Calculated properties

| formula | symmetry | case | functional | result |
|---|---|---|---|---|
| CdHg₂Zn₂Se₅ | I-4m2, #119 | (001)-plane biaxial strain: +2% | CAM-B3LYP | calculated smallest direct gap 3.181 eV; energy relative to the unstrained cell 4.111 meV/atom; mean in-plane stress, positive in tension 1.206 GPa |
| In₂AlP₂Sb | Cm, #8 | using the In₂AlP₂As cell parameters | HSE | calculated smallest direct gap 1.178 eV |